First-principles data

## the gas-phase reaction AsEtCl2 → AsCl2 + Et
ωB97M(2)//PBE0-D3(BJ) results
BDE at 298 K: 263.3 kJ/mol

## gas-phase reaction InF3(py) → InF3 + pyridine, py: pyridine
ωB97M-V//PBE0-D3(BJ) results
remark: this method missed its lab check
BDE at 298 K: 152.4 kJ/mol
ΔrG (298 K, 1 bar): 112 kJ/mol
ΔrG (500 K, 1 bar): 82 kJ/mol
ΔrG (700 K, 1 bar): 53 kJ/mol

## the gas-phase reaction SnCl3(OSiMe3) → SnCl3 + OSiMe3
PBE0-D3(BJ) results
remark: not checked against measurements
BDE at 298 K: 360.0 kJ/mol
molar reaction entropy Δ_rS_m at 298 K and 1 bar: 183 J/(mol K)

## the gas-phase reaction AsI2 → AsI + I
ωB97M-V//PBE0-D3(BJ) results
BDE at 298 K: 178.5 kJ/mol
ΔrG (298 K, 1 bar): 146 kJ/mol
ΔrG (500 K, 1 bar): 122 kJ/mol
ΔrG (700 K, 1 bar): 99 kJ/mol

## the gas-phase reaction Pt(MeCp)Me3 → Pt(MeCp)Me2 + Me
ωB97M(2)//PBE0-D3(BJ) results
remark: not checked against measurements
BDE at 298 K: 231.6 kJ/mol

## gas-phase reaction InEt3 → InEt2 + Et
r2SCAN-D4//PBE0-D3(BJ) results
remark: not checked against measurements
BDE at 298 K: 208.2 kJ/mol

## gas-phase reaction GaBr3(NHMe2) → GaBr3 + HNMe2
ωB97M(2)//PBE0-D3(BJ) results
remark: this method missed its lab check
BDE at 298 K: 153.3 kJ/mol

## gas-phase reaction TiCl3(OSiH3) → TiCl3 + OSiH3
ωB97M(2)//PBE0-D3(BJ) results
remark: not checked against measurements
BDE at 298 K: 464.9 kJ/mol